First-principles data

formula  system  method  remark  quadrupole coupling C_Q of ⁷¹Ga [MHz]
InGaZnO4 in a low-density amorphous state at 5.53 g/cm³  Ga atom (bonded to 4 O; 3.98 Å from the defect) at an O vacancy holding one H (charge -1; as H on metal; the missing O was bonded to 3 In and 1 Ga; nearest metals Ga at 1.9 Å, In at 2.6 Å, In at 2.7 Å, In at 3.1 Å and Ga at 3.2 Å)  HSE06 on r2SCAN geometries  such values missed their lab check; a learned potential made the glass; metals trap two of the electrons, and in HSE06 such forms are almost never as stable as charge +1; includes a lasting rearrangement of the glass; the sign means little, as η is near 1  -22.0